DFT results

- HfTiVInC (#47): LDA (remark: doubtful: it includes the strain energy of another functional's geometry) energy of mixing ΔE_mix (reference states: HfTi2InC and HfV2InC, both in space group P4/mmm) -15.36 meV atom⁻¹